Simulation summary

the gas-phase reaction Zn(Me-amd)2 → Zn(Me-amd) + Me-amd (Me-amd: N,N'-dimethylacetamidinato) was studied in PBE0-D3(BJ), where its shortest Zn-N distance to the leaving ligand in the reactant equals 2.025 angstrom, its longest Zn–N distance to the leaving group in the reactant equals 2.028 angstrom, its summed Wiberg-Mayer bond order to the departing ligand equals 0.49, its q_Bader(LG), reactant (LG = leaving group) equals -0.61 e and its unrelaxed electronic dissociation energy equals 380 kJ mol⁻¹.

An In atom (bonded to 5 O at 2.06 to 2.28 Å) in a-InZnO (In:Zn = 2:1) (quenched structure 1, no defects) was studied in DFT-r2SCAN (remark: such values missed their lab check, which had only other elements; a learned potential made the glass), where its ¹¹⁵In C_Q equals -258 MHz and its EFG asymmetry parameter η equals 0.56.

The reaction In* + 3 Hdmae(g) → In vacancy holding 3 H + In(dmae)3(g) (dmae = 2-dimethylaminoethoxide) at a top In atom (originally bonded to 5 O) on bare bixbyite In2O3(111) (1.78 nm² cell) was studied in RPBE//r2SCAN+rVV10 (remark: r2SCAN+rVV10 missed its lab check on which materials etch; the last uptake includes an O atom's return to its site), where its overall reaction energy, normalised to the number of atoms removed equals 0.75 eV.

Within r2SCAN with semicore states, an O atom (bonded to 3 In and 1 Ga at 1.92 to 2.42 Å) in a-InGaO (In:Ga = 1:1) (quenched structure 1, no defects) (remark: such values missed their lab check; a learned potential made the glass) is found to have a ¹⁷O quadrupole coupling constant (C_Q) of -3.78 MHz.

Within ωB97M-V//r2SCAN+rVV10, the reaction Al* + 3 F* + 2 Ga(NMe2)3(g) → Al vacancy + AlF(NMe2)2(g) + 2 GaF(NMe2)2(g) at a top Al atom (originally bonded to 3 O and 3 F) on α-Al2O3(0001) slab with a fluorinated surface holding 15.3 F per nm² (cell area 1.37 nm²) (remark: r2SCAN+rVV10 missed its lab check on which materials etch) is found to have an overall reaction energy, normalised to the number of atoms removed of 5.23 eV.

Within r2SCAN+rVV10, HF on fluorinated wurtzite ZnO(0001) (5.6 bridging F/nm²) (0.92 intact molecules per nm²) (remark: not checked against measurements; the slab has an unscreened polarization field; a bond of the surface opens) is found to have an E_slab+ads − E_slab − E_ads,free of -1.01 eV.

gaseous SiH3(dmp)⁺ (doublet, rearranged, cation of: (3-dimethylaminopropyl)silane) was studied in ωB97X-D3(BJ), where its shortest Si–H interatomic distance equals 1.482 angstrom, its shortest Si–C interatomic distance equals 1.889 angstrom and its d(Si–N) equals 3.419 angstrom.

Within DFT-r2SCAN, (22-41)[1-100] symmetric tilt grain boundary in hcp Os (remark: not checked against measurements) is found to have a work of separation relative to the crystal's relaxed free surfaces of 6.36 J/m² and a work of separation of the perfect crystal along the grain boundary planes of 8.75 J/m².

Within r2SCAN+rVV10 with PBEsol's Born charges and ε∞, the perovskite compound CaTiO3 ((001) film at +2% biaxial strain, space group Pmn21, pseudocubic axes a ≤ b, single domain at 0 K and fixed strain) (remark: this method missed its lab check; the cell is polar, so this may be a frozen ferroelectric's response; r2SCAN+rVV10 overestimates undoped CaTiO3's permittivity) is found to have a minimum eigenvalue of the total (electronic + ionic) dielectric tensor of 54.0, a principal static dielectric constant ε_2 (ε_1 ≤ ε_2 ≤ ε_3) of 78.9 and a max. principal static k-value of 82.3.

Within B2GP-PLYP-D3(BJ)//ωB97X-D3(BJ), gaseous ZnMe(NSi2H6) (name: (disilylamido)(methyl)zinc) (remark: not checked against measurements) is found to have a vertical IE of 9.28 eV, an IP_ad of 8.73 eV, an electron affinity E(optimized neutral) − E(optimized anion) of 0.10 eV and a VDE (anion) of 1.32 eV.

Within r2SCAN-D4/SMD//B3LYP-D4, the cleavage of the Ge-O bond in the Ge model cluster GeH2(GeH3)-OH by aqueous HF (3 additional explicit H₂O, etchant at 1 mol L⁻¹, associative reaction path) (remark: this method missed its lab check; no saddle was found, so a constrained structure stands in for it) is found to have a Gibbs free energy of TS2 (Ge–O bond cleavage) relative to the separated reactants at 25 °C of 19.6 kJ mol⁻¹.

Within r2SCAN+rVV10 on rev-vdW-DF2 geometries, an ordered monolayer of the alkyne C14H26 (Si-H* + R-C≡CH → Si-CH=CHR*, R = dodecyl) on Si(111), with one H on each top Si atom (5.21 molecules per nm², 2 per cell) (remark: this kind of calculation missed its lab check; such changes were mostly too negative) is found to have a vacuum level shift ΔE_vac on coating, excluding band bending of -1.17 eV.

Within r2SCAN on HSE06 geometries, an oxygen divacancy in hafnium oxide (Pca21) (charge +1, spin 1/2, on the O site with 3 Hf at a mean 2.10 Å and the O site with 4 Hf at a mean 2.18 Å, about C1 symmetry, nucleus: Hf with 5 O at 2.01 to 2.20 Å, 3.92 Å from the atom with the most spin) (remark: hardly checked against measurements for such a metal; the electron may be partly the host's own; the orbital term is left out, and may be large; the isotropic part lacks core polarization) is found to have an A_iso(¹⁷⁷Hf) of -33.9 MHz and a ¹⁷⁷Hf anisotropic hyperfine parameter b (A∥ = a + 2b) of 6.37 MHz.

an extra Ca atom in amorphous Si4O5N2 (charge 0, mean over cells) was studied in DFT-r2SCAN (remark: a learned potential made the glass), where its Bader charge of Ca at the start of migration equals 1.65 e, its M_tot at the migration IS equals 0 μ_B, its nearest-neighbor distance of Ca in the initial state of migration equals 2.28 angstrom and its glass strain energy at the initial minimum of the migration path equals 5.22 eV.

Within transition-state theory on r2SCAN+rVV10, one CO molecule in amorphous SiO2 (low density) (closest guest–host pair C···O at 2.85 Å, in one cell's bottleneck, bounded by a ring of 9 Si plus 9 O and centred 2.88 Å from the nearest atom of the glass without the guest) (remark: not checked against measurements; the glass is a bond-switching model; uncertain by an order of magnitude or more; a real film may be far more permeable) is found to have a cell-specific log10 permeability (mol/(m s Pa), dilute gas, T = 25 °C) of -13.1, a cell-specific log10 permeability (mol/(m s Pa), dilute gas, T = 200 °C) of -13.7, a cell-specific log10 permeability (mol/(m s Pa), dilute gas, T = 400 °C) of -13.9 and a cell-specific log10 permeability (mol/(m s Pa), dilute gas, T = 900 °C) of -14.0.

Within transition-state theory with Eckart tunneling on PBE0-D3(BJ)//ωB97X-D3(BJ), the gas-phase protolysis MoCl4 + (CH3)2NNH2 → Mo(CH3N(CH3)NH)Cl3 + HCl (remark: the same calculation in ωB97M-V missed its lab check on rates; overstated, as the saddle lies below the reactants) is found to have a log₁₀[k_∞(100 °C)/(cm³ molec⁻¹ s⁻¹)] of -11.3, a log₁₀[k_∞(200 °C)/(cm³ molec⁻¹ s⁻¹)] of -12.1, a log₁₀[k_∞(300 °C)/(cm³ molec⁻¹ s⁻¹)] of -12.5 and a log₁₀[k_∞(400 °C)/(cm³ molec⁻¹ s⁻¹)] of -12.8.